Computed values

- FeCoPd₂ (Pmmm): DFT (LDA) magnetic moment per atom 1.37 Bohr magnetons per atom